Computed values

CoSi2 (Fm-3m), cleavage along a (111) plane doped with Sn at Si sites, fluorite-type structure, 2.05 Sn per nm² or 1 per 4 primitive cells of the plane, neutral cell, cut between atomic planes 1.53 Å apart, with Si outermost on both sides; r²SCAN; decohesion energy without relaxation at a separation of 0.25 Å beyond the equilibrium interplanar spacing 0.361 J m⁻²; decohesion energy without relaxation at a separation of 0.45 Å beyond the equilibrium interplanar spacing 0.875 J m⁻²; decohesion energy without relaxation at a separation of 0.65 Å beyond the equilibrium interplanar spacing 1.389 J m⁻²; decohesion energy without relaxation at a separation of 0.9 Å beyond the equilibrium interplanar spacing 1.935 J m⁻²; decohesion energy without relaxation at a separation of 1.4 Å beyond the equilibrium interplanar spacing 2.603 J m⁻²; decohesion energy without relaxation at a separation of 2.2 Å beyond the equilibrium interplanar spacing 2.901 J m⁻²